Simulation summary

## HfZrMo [I4mm], (100) surface, 6.7 Å film
SG4 results
calculated band gap E_g: 0.00 eV

## Ca4AuSnN2 [Amm2]
optB88-vdW results
remark: doubtful: it includes the strain energy of another functional's geometry
formation enthalpy: -0.92 eV atom⁻¹

## Pt3Cu17AuZn3 [C2, monoclinic]
r2SCAN+SOC results
mean density of states in a window of roughly ±0.4 eV centred on E_F: 0.334 states/eV per atom

## Sc6Al2O [Fm-3m]
optB86b-vdW results
mean density of states in a window of roughly ±0.4 eV centred on E_F: 0.976 states/eV per atom